Mn2FeGe [P4/mmm] by LDA => net magnetic moment 1.39 μB per atom
FeSi-type RuSi [P213], -1% biaxial strain in the (111) plane by PBEsol => volume 12.7 Å³ per atom
Ge4SF6 [R3] by mTASK => hole mass (harmonic mean over directions) 1.377 m_e
Y2ScRh3 [P4/mmm] by BEEF-vdW => volume 19.3 Å³ per atom
ordered Mg0.2Cd0.8Te [I-4m2], (001) biaxial strain, ε = -2% by r2SCAN => energy relative to the unstrained cell 3.570 meV/atom, mean in-plane stress, positive in tension -0.835 GPa
GdFe2Si2 [I4/mmm] by mBEEF => density of states within about 0.4 eV of the Fermi level 0.589 states/eV per atom, spin polarisation near the Fermi level -40.03 %, largest spin moment on one atom 6.905 μB
CaMg5P4 [P-3m1], +1.6% biaxial strain in the (0001) plane by PBEsol+D3 => energy relative to the unstrained cell 4.877 meV/atom, mean in-plane stress, positive in tension 2.255 GPa
Be2PN3 [Cmc21], +1.5% uniaxial strain along [001], other dimensions held by PBEsol (remark: without LO-TO splitting) => highest zone-center phonon frequency 1003 cm⁻¹
Sc2HfCu [P4/mmm], ε_[001] = -1%, uniaxial by r2SCAN (remark: without LO-TO splitting) => highest zone-center phonon frequency 194 cm⁻¹
Al5P4As [R3m] by PET-OMat-S (machine-learned potential) (remark: without LO-TO splitting) => highest zone-center phonon frequency 462 cm⁻¹
CaCoS2O8 [C2/m] by B3LYP => computed band gap 4.71 eV
HfTeH2 [R3m] by PBEsol => formation energy -0.60 eV per atom
TiTaPdAl3 [Amm2] by WC => formation energy -0.46 eV per atom
In2GaP2As [I-4m2], -1.5% biaxial strain in the (001) plane by r²SCAN50 => computed band gap 3.49 eV
Cd5Hg2S6Se [Imm2], ε_[100] = -1%, uniaxial by PBEsol (remark: without LO-TO splitting) => highest zone-center phonon frequency 285 cm⁻¹
RuO2 [P42/mnm], +2.25% shear strain between [100] and [001] by GFN1-xTB (tight binding) => energy relative to the unstrained cell 1.238 meV/atom, shear stress 1.649 GPa